Simulation summary

Compound	Space group	System	Functional	Remark	Magnetization M [Bohr magnetons per atom]
Ca₂MnBr₆	C2/m, #12	2D sheet, 1-layer	r²SCAN+rVV10	-	0.6
CoPt₂Cu	-	(110) surface slab, approximately 8 Å thick, with Ir on the outermost Co sites	GGA-PBEsol	-	0.5
SbVS₄	C2/m, #12	2D sheet, thickness of 2 layers	HSE06+D3(BJ)	-	0.3
Mn₅Fe₂ (001) surface	C2/c, #15	slab thickness = 9.4 Å	GGA-PBEsol	doubtful	0.2